First-principles data

## CuAu-ordered In₀.₅Ga₀.₅P in P4̄m2
PW91 results
remark: doubtful: it includes the strain energy of another functional's geometry
GaP–InP mixing energy (F4̄3m endmembers as reference): 25.21 meV/atom